DFT results

clean W(110), reaction HfCl4 → HfCl3* + Cl* at a full inhibitor layer of butanethiol (bound by BuSH → C4H9* + S* + ½ H2; 2.7 per nm²), 1.48 nm² cell, gas at 10 Pa / transition-state theory on rev-vdW-DF2//r2SCAN+rVV10 (remark: not checked against measurements; from a constrained structure, not a true saddle; the inhibitors move aside, over an unknown barrier; the top may be a constrained point on the way into the layer; with estimated vibrations) / Arrhenius activation energy referenced to the adsorbed state at 250 °C 0.25 eV / log10 of the first-order rate constant for reaction of the adsorbed species, in s⁻¹, at 250 °C 9.4 / log10 of the rate constant of the reverse reaction in s⁻¹ at 250 °C 9.2 / log10 of the one-way (forward) rate per site in s⁻¹ at 250 °C, with no reverse reaction 1.0
methylated amorphous SiO2 (a model of SiOCH), with 2.8 Si-CH3 and 1.4 OH per nm², carrying the product of O-H* + Ru(PhEt)(Et-chd) → O-Ru(PhEt)(Et-chd·H)*, reaction Ru(PhEt)(Et-chd·H)* + H2 → Ru(Et-chd·H)(H2)* + PhEt (with further changes of bonds), 1.45 nm² cell, gas at 10 Pa / transition-state theory on optB88-vdW//r2SCAN+rVV10 (remark: not checked against measurements; a lower path may exist; a structure isn't fully relaxed; an unconfirmed saddle; one patch of a glass that a learned potential made; the saddle may be that of another motion; the slab may have a lower form; with estimated vibrations) / Arrhenius activation energy referenced to the adsorbed state at 250 °C 1.11 eV / log10 of the first-order rate constant for reaction of the adsorbed species, in s⁻¹, at 250 °C -1.0 / log10 of the reaction probability at 250 °C -12.8